formula  space group  system  theory  deformation potential constant E1 for electrons [eV]
Al2 As1 P1  No. 160  -  strained cells' levels (r²SCAN, without spin-orbit coupling)  3.0
Ba1 Mg1 P2 Sr1  No. 36  -  strained cells' levels (r²SCAN, without spin-orbit coupling)  3.4
chalcopyrite BeGeP2  -  -  strained cells' levels (r²SCAN, without spin-orbit coupling)  1.9
Al1 Cu2 Ga1 Te4  No. 82  temperature: 900, bands: hse06, carriers: electrons, doping: 19  strained cells' levels (r²SCAN, without spin-orbit coupling)  4.1
hexagonal GaTe  No. 194  -  strained cells' levels (r²SCAN, without spin-orbit coupling)  2.8
GaAlTe3  Cc  -  strained cells' levels (r²SCAN, without spin-orbit coupling)  2.0
monoclinic SrBiO3  -  -  strained cells' levels (r²SCAN, without spin-orbit coupling)  3.9
Ag2 S1 Si1 Te3 Zn1  No. 8  -  strained cells' levels (r²SCAN, without spin-orbit coupling)  5.4
Mg1 O2 Zn1  No. 156  -  strained cells' levels (r²SCAN, without spin-orbit coupling)  3.3
Ge1 Pt1 Te1  No. 198  -  strained cells' levels (r²SCAN, without spin-orbit coupling)  4.0
As1 Bi3 O12 W2  No. 1  -  strained cells' levels (r²SCAN, without spin-orbit coupling)  3.0
Bi2TeS2  R-3m  temperature: 600, bands: hse06, carriers: electrons, doping: 19  strained cells' levels (r²SCAN, without spin-orbit coupling)  3.1